When MnP-type NiSi (+4.5% biaxial strain in the (001) plane) is calculated with BEEF-vdW, the mean density of states in a window of roughly ±0.2 eV centred on E_F is 0.265 states/eV per atom, the energy relative to the unstrained structure is 35.93 meV/atom and the average in-plane normal stress (+ tensile, − compressive) is 9.764 GPa.
We ran DFT-PBEsol on strontium nickel ruthenium germanide (SrNiRuGe2) (I-4m2, no. 119) and found that its mean density of states in a window of roughly ±0.2 eV centred on E_F is 0.381 states/eV per atom, its G_VRH is 57.42 GPa, its polycrystalline Young's modulus (Hill) is 142.0 GPa, its elastic stiffness coefficient c11 is 180.4 GPa, its elastic stiffness coefficient c12 is 73.02 GPa and its elastic stiffness coefficient c13 is 60.11 GPa.
We ran DFT (LDA) on In2Al2As3Bi (Pmm2, no. 25) and found that its mean density of states in a window of roughly ±0.2 eV centred on E_F is 0.040 states/eV per atom.
We ran optB88-vdW on Ta2Nb7 intermetallic (C2/m, no. 12) (+1% biaxial strain in the (100) plane) and found that its mean density of states in a window of roughly ±0.2 eV centred on E_F is 1.487 states/eV per atom.